| crystal | space group | system | method | work function [eV] |
|---|---|---|---|---|
| Ga₂GePbTe₂ | #12 | atomically thin sheet, N = 2 layers | LDA | 4.37 |